Computed values

When the gas-phase dissociative ionization e⁻ + HNO → NO⁺ + H + 2 e⁻ is calculated with r²SCAN-D4//ωB97X-D3(BJ) (remark: not checked against measurements), the thermodynamic threshold energy at 0 K is 11.47 eV. When an O atom (bonded to 2 Ga and 1 Zn at 1.83 to 1.94 Å) in amorphous InGaZnO4 of low density (4.75 g/cm³) (defect-free, quenched sample 7) is calculated with LAK on r²SCAN geometries (remark: such values missed their lab check; a learned potential made the glass), the ¹⁷O QCC (C_Q) is 5.32 MHz. We ran optB88-vdW//r²SCAN+rVV10 on the reaction AlMe2(OiPr) → AlMe2* + OiPr* (AlMe2(OiPr) = isopropoxodimethylaluminium) on bare Cu(111) slab (in-plane cell area 0.88 nm²) (remark: r2SCAN+rVV10 missed its lab check on barriers) and found that its ΔE‡ (from the adsorbed state) is 0.88 eV and its energy of the transition state with respect to the separated reactants is -0.41 eV. When tetragonal (P42/nmc) HfO2 with La on 6.25% of the cation sites and compensating vacancies on 1.56% of the O sites, with the dopants filling adjacent cation planes in turn, normal to the polar phase's c axis (stress-free, Hf30La2O63 cell) is calculated with PBEsol (remark: not checked against measurements; the tetragonal cell is distorted, and is tetragonal only on average), the shortest lattice parameter of the pseudocubic cell is 5.095 Å, the pseudocubic lattice parameter bpc, with apc ≤ bpc ≤ cpc is 5.104 Å and the long-axis lattice parameter of the pseudocubic cell is 5.152 Å. We ran PBE0-D3(BJ)/SMD//B3LYP-D4 on the aqueous oxidation of the Si-Si bond of Si(OH)-Si under the dimer of a nine-atom cage cut from Si(100) and capped with H (a cluster model of silicon) by H2O2 (1 M etchant, +3 explicit H2O, multi-step oxidation) (remark: this method missed its lab check) and found that its Gibbs energy of activation at 25 °C taken as the largest increase from the reactants or any preceding minimum is 77.6 kJ mol⁻¹ and its log10 of the reaction rate per bond in 1/s from the Eyring equation at 25 °C with 1 M etchant is -0.8. We ran HSE06 ΔSCF on r²SCAN geometries on Sb replacing Si (Sb_{Si}) in beta-Si3N4 (space group P6_3/m) (charge +1, atom: Si with 4 N at 1.71 to 1.75 Å, 3.0 Å from the defect) (remark: such values missed their lab check; the frozen core may make Si's shifts 10 to 20% too large) and found that its Si 2p binding energy shift with respect to the pristine bulk is 0.60 eV. When a C atom (bonded to 2 F, and to O and Mg of the surface) of intact adsorbed CF2 on clean MgO(100) surface (0.71 nm⁻² coverage) is calculated with r²SCAN on r²SCAN+rVV10 geometries (remark: at best metastable, as a reacted form is lower), the Bader charge on C in the ground state is 1.09 e, the Bader charge on core-ionised C, counting the hole's positive charge is 0.58 e and the change in adsorbate Bader electron population from the ground state to the core-hole state (overestimates electron transfer) is 0.78. We ran r²SCAN on HSE06 geometries on a vacancy of O next to interstitial H in Si2N2O (space group Cmc21) (charge -2, spin 1/2, about C1 symmetry, nucleus: O with 2 Si at 1.62 to 1.64 Å, 3.73 Å from the atom with the most spin) and found that its ¹⁷O nuclear quadrupole coupling e²Qq/h is -4.72 MHz and its Voronoi spin population of the atom is 0.025 electrons. We ran r²SCAN on HSE06 geometries on Cu replacing Si (Cu_{Si}) in α-quartz SiO2 (space group P3_221) (charge -2, spin 1/2, about C2 symmetry, nucleus: Si with 4 O at 1.59 to 1.62 Å, 5.94 Å from the atom with the most spin, mean of 2 alike) and found that its Voronoi spin population of the atom is 0.000 electrons. We ran LAK on r²SCAN geometries on an O atom (bonded to 3 In and 1 Zn at 2.00 to 2.39 Å) in amorphous In-Zn oxide (In:Zn = 1:1) (defect-free, quenched sample 1) (remark: such values missed their lab check; a learned potential made the glass) and found that its ¹⁷O QCC (C_Q) is 2.21 MHz. We ran transition-state theory on optB88-vdW//r²SCAN+rVV10 on the reaction MoCp2H2 → MoH(C5H5)2* + H* (MoCp2H2 = bis(cyclopentadienyl)dihydridomolybdenum) at a full inhibitor layer of aniline (bound by aniline → C6H6N* + ½ H2; 2.0 per nm²) on bare W(110) slab (lateral cell area 1.48 nm², under 10 Pa of gas) (remark: not checked against measurements; a spectator ligand has slipped on or left its metal; from a constrained structure, not a true saddle; with estimated vibrations) and found that its log10(k/s⁻¹) from the adsorbed state at 250 °C is -0.5. When Ru replacing Hf (Ru_{Hf}) in monoclinic HfO2 (charge -3, spin 1/2, about C1 symmetry, nucleus: Ru with 4 O at 2.02 to 2.13 Å and 1 Hf at 2.67 Å, part of the defect and with the most spin) is calculated with PBEsol on HSE06 geometries (remark: this charge is never the stable one), the Voronoi spin population of the atom is 0.905 electrons. When an O atom (bonded to 3 In at 2.06 to 2.15 Å) in a-In–Ga–Zn–O with cation ratio In:Ga:Zn = 10:1:1 (melt-quench model no. 3, without defects) is calculated with r2SCAN (remark: such values missed their lab check; a learned potential made the glass), the ¹⁷O QCC (C_Q) is 4.44 MHz and the electric field gradient asymmetry parameter is 0.77. When Zr2Ni2Sn (space group P4_2/mnm) (structure optimized with r2SCAN) is calculated with LAK + Boltzmann transport with a constant mean free path (remark: the same calculation in r2SCAN missed its lab check; the mean Hall coefficient's sign depends on the scattering that is assumed), the ordinary low-field Hall coefficient RH for B ∥ a at 295 K (negative for electrons) is -3.98 ×10⁻¹⁰ m³/C, the initial slope dρ_H/dB of the ordinary Hall resistivity at 295 K for B ∥ c (negative if electron-like) is 8.33 ×10⁻¹⁰ m³/C and the direction-averaged ordinary low-field Hall coefficient RH at 295 K (negative for electrons) is 0.121 ×10⁻¹⁰ m³/C. When the gas-phase dissociation SiF3(hfac)⁻ → SiF2(hfac) + F⁻ (hfac: hexafluoroacetylacetonato) is calculated with ωB97M-V//ωB97X-D3(BJ) (remark: not checked against measurements), the dissociation energy at 0 K is 3.92 eV. When TaN (space group Fm-3m) (under [111] uniaxial tensile stress) is calculated with r2SCAN (remark: in r2SCAN the structure is unstable, or nearly so, even before it's strained), the volumetric strain at a tensile strain of 1% is 0.1 %, the volumetric strain at a tensile strain of 2.5% is 0.3 %, the volumetric strain at a tensile strain of 5% is 0.7 %, the volumetric strain at a tensile strain of 7.5% is 1.1 %, the volumetric strain at a tensile strain of 10% is 1.5 % and the volumetric strain at a tensile strain of 12.5% is 1.9 %.